- reaction CO* → C* + O* on Si-terminated NiSi$_2$(111) precovered with 15.6 Si per nm², periodic surface cell of 1.15 square nanometres: rev-vdW-DF2 (remark: the barrier may be too high, as the path starts above the reactants' lowest state; the surface itself rearranges) length of the breaking C-O bond in the transition state 1.89 angstrom, imaginary frequency of the transition state (magnitude, rigid slab) 385 cm^-1, Bader charge on the adsorbate in the transition state (net) -3.22 e, ZPE difference between transition state and initial state 0.01 eV
- CH$_3$OH* → CH$_3$* + OH* on the Al/Cu-terminated η2-CuAl(001) surface, indexed with b < c < a: rev-vdW-DF2 length of the breaking C-O bond in the transition state 2.10 angstrom, imaginary frequency of the transition state (magnitude, rigid slab) 417 cm^-1, Bader charge on the adsorbate in the transition state (net) -0.65 e, ZPE difference between transition state and initial state -0.15 eV
- acac(ads) → CH$_3$CCHC(CH$_3$)O(ads) + O(ads) on RuAl(110) with mixed Al/Ru termination, acac: acetylacetonate: rev-vdW-DF2 length of the breaking C-O bond in the transition state 1.94 angstrom, imaginary frequency of the transition state (magnitude, rigid slab) 327 cm^-1, Bader charge on the adsorbate in the transition state (net) -2.15 e, ZPE difference between transition state and initial state -0.07 eV